Calculated properties

hydroxylated α-cristobalite SiO2(101) (single silanols, 4.9 OH/nm²), band of the Si-O stretch of OH bonded to Hf and Si (mixed with the motion of the slab's own bonds; one mode per cell) at the reacting site after the step O-HfCl3* + H2O → O-HfCl2(OH)* + HCl (earlier: HfCl4 binds at O-H and loses Cl as HCl), 1.6 nm² cell | rev-vdW-DF2 (remark: the product may have lower forms) | average bond length for the stretching mode 1.689 Å